1. amorphous ternary oxide containing indium and zinc in a mole ratio of 1 to 2, O atom (neighbours Zn at 1.98 Å (which has 4 O), Zn at 2.09 Å (4 O), In at 2.10 Å (4 O), Zn at 2.13 Å (3 O); 2.38 Å from the defect) at an O vacancy with one H 2.5 Å away (charge -1; as H on metal; the missing O was bonded to 1 In and 3 Zn; the metals nearest to the vacant site are In at 1.6 Å, Zn at 1.8 Å, Zn at 1.8 Å, Zn at 2.1 Å and In at 3.4 Å): r2SCAN ΔSCF (remark: not checked against measurements; a learned potential made the glass; it may ionize in a larger cell; metals trap two of the electrons, and in HSE06 such forms are almost never as stable as charge +1; without the cell's charged background, about 0.2 eV higher per unit of positive charge) core-level O 1s binding-energy shift (relative to its element's mean in the defect-free film) 0.06 eV